Computed values

K2HfF6 (space group No. 63) / r²SCAN+rVV10 / mass per unit volume 4.92 g cm⁻³ / decomposition energy ΔE_d (compound minus competing phases) -22 meV per atom / cohesion energy 5.29 eV per atom [measured: K2HfF6 (C2/c): density 4.76 g/cm³]
Ba3MgTaNbO9 (space group No. 156) / r2SCAN / mass per unit volume 6.89 g cm⁻³ / decomposition energy ΔE_d (compound minus competing phases) 0 meV per atom / cohesion energy 6.45 eV per atom
CuNiS6 (space group No. 10) / r²SCAN+rVV10 / mass per unit volume 3.87 g cm⁻³ / cohesion energy 3.64 eV per atom / density of states at the Fermi level 0.42 per eV per atom
CaAuSb (space group No. 216) / PBE / mass per unit volume 7.51 g cm⁻³ / decomposition energy ΔE_d (compound minus competing phases) -142 meV per atom / cohesion energy 3.37 eV per atom / density of states at the Fermi level 0.03 per eV per atom
NaCa2TiO4 (space group No. 65) / r2SCAN / mass per unit volume 3.59 g cm⁻³ / decomposition energy ΔE_d (compound minus competing phases) 45 meV per atom / cohesion energy 5.58 eV per atom
Ca2ThI6 (space group No. 12) / r²SCAN+rVV10 / mass per unit volume 5.10 g cm⁻³ / cohesion energy 3.65 eV per atom / density of states at the Fermi level 0.563 per eV per atom
TmPtGa (space group No. 189) / PBE / mass per unit volume 12.43 g cm⁻³ / decomposition energy ΔE_d (compound minus competing phases) 10 meV per atom / density of states at the Fermi level 0.68 per eV per atom
Cs2NpBr6 (space group Fm-3m) / r²SCAN+rVV10 / mass per unit volume 4.94 g cm⁻³ / decomposition energy ΔE_d (compound minus competing phases) -128 meV per atom / cohesion energy 3.65 eV per atom
Ag2Nb4O11 (space group No. 12) / r2SCAN / mass per unit volume 5.65 g cm⁻³ / decomposition energy ΔE_d (compound minus competing phases) 18 meV per atom / cohesion energy 6.09 eV per atom
Hf5Ir3B (space group No. 193) / r²SCAN+rVV10 / mass per unit volume 15.98 g cm⁻³ / decomposition energy ΔE_d (compound minus competing phases) 137 meV per atom / cohesion energy 7.74 eV per atom / density of states at the Fermi level 0.89 per eV per atom
MgPtGa2 (space group No. 63) / r2SCAN / mass per unit volume 8.75 g cm⁻³ / decomposition energy ΔE_d (compound minus competing phases) -49 meV per atom / cohesion energy 3.90 eV per atom / density of states at the Fermi level 0.32 per eV per atom
HgW2Se4 (space group No. 164) / r²SCAN+rVV10 / mass per unit volume 9.63 g cm⁻³ / decomposition energy ΔE_d (compound minus competing phases) 14 meV per atom / cohesion energy 4.54 eV per atom